DFT results

Within r2SCAN, CuGeSe2 (R-3m) is found to have a formation energy of -0.11 eV per atom. When CuGeSe2 (phase not stated) is measured, the formation enthalpy is -129 kJ/mol, or -0.334 eV/atom (298 K, EMF).
Ag3CuS2 (I41/a) was studied in r2SCAN, where its onset of strong absorption (10 per μm) equals 2.082 eV, its reflectance at 589 nm equals 34.57 %, its refractive index at 589 nm equals 3.780, its refractive index at 193 nm equals 1.744 and its extinction coefficient at 193 nm equals 1.702.
Within TPSSh, monoclinic InGaAlSb3 (#8) (uniaxially strained by +3% along [001]) is found to have a computed band gap of 0.78 eV.
Within r2SCAN, Mn2Ir4TlAl (P4/mmm) (remark: not the ground state) is found to have a lowest optical phonon at the zone centre (negative if imaginary) of 89.76 cm⁻¹.
Within PET-OMat-S (machine-learned potential), tetragonal Ti2Bi (#139) (under 4 GPa pressure) is found to have a volume of 19.7 Å³ per atom.
C2H9N4O4P (Cc) (at 3 GPa) was studied in HSE06+BSE, where its binding energy of the lowest direct exciton equals 2.423 eV, its energy of the lowest bright exciton equals 5.061 eV and its refractive index at 589 nm with excitons equals 1.780.
tetragonal MnFe2MgN (#123) ((001) plane strained biaxially by -1%) was studied in r2SCAN (remark: doubtful: it relaxed to a cell whose proportions differ from the given one's by over 8%), where its volume equals 11.9 Å³ per atom.
Ga2AlN2As (P3m1) was studied in PBEsol, where its formation energy equals -0.40 eV per atom.
Within PBEsol, Cs2CdSnTeSe3 (Cmm2) is found to have a volume of 33.8 Å³ per atom.
Within HSE06, orthorhombic strontium molybdenum trioxide (uniaxially strained by +0.75% along [001]) (remark: doubtful) is found to have a computed band gap of 0.00 eV.
Within vdW-DF3-opt2, OF2 (Fm-3m) is found to have a density of states within about 0.2 eV of the Fermi level of 2.000 states/eV per atom, a mean Fermi velocity of 1.270 10⁵ m/s and an energy relative to the Pnma structure of 1183 meV/atom.
orthorhombic Pb2CSn (#40) was studied in PBEsol, where its density of states within about 0.2 eV of the Fermi level equals 0.345 states/eV per atom.
cubic Ti6IrBi (#200) (under 6 GPa pressure) was studied in r2SCAN, where its volume equals 16.3 Å³ per atom.
pyrochlore lanthanum stannate was studied in PBEsol, where its volume equals 13.9 Å³ per atom.
Within WC, orthorhombic ordered RbTa0.5Nb0.5O3 (#44) (under +2.25% shear between [010] and [100]) is found to have a mean electron effective mass of 0.55 electron masses.
Within PBEsol, rhombohedral magnesium metagermanate (MgGeO3) (#146) (88% unlike-species pairs, R3 ordering) (remark: doubtful) is found to have a hole mass (harmonic mean over directions) of 2.322 m_e.
PuAl2 (Fd-3m) was studied in HSE06 (remark: not the ground state), where its density of states within about 0.2 eV of the Fermi level equals 0.627 states/eV per atom, its spin polarisation near the Fermi level equals 56.92 % and its largest spin moment on one atom equals 5.267 μB.
Within LDA, Sr2OTe (P4/nmm) is found to have a volume of 25.6 Å³ per atom.
Within HSE06, tetragonal MnCo2Pd9 (#123) is found to have a volume of 14.8 Å³ per atom.
hexagonal Al2CuAgO4 (#187) was studied in LDA (remark: doubtful), where its hole mass (harmonic mean over directions) equals 7.518 m_e.
orthorhombic ordered MgPt2Al0.5Ga1.5 (#42) was studied in r2SCAN, where its lattice constant a equals 8.093 Å, its lattice constant b equals 8.577 Å, its lattice constant c equals 19.21 Å, its density equals 10.61 g/cm³ and its mean distance to the nearest neighbour equals 2.583 Å.
K2PdTe2 (Cmc21) was studied in r2SCAN, where its median energy of the optical transitions equals 3.239 eV.
Within LDA, monoclinic Cu2ZnGaTe4 (#5) is found to have a density of states within about 0.4 eV of the Fermi level of 0.438 states/eV per atom.
orthorhombic RuCo5 (#65) was studied in PET-OMat-S (machine-learned potential), where its formation energy equals 0.12 eV per atom.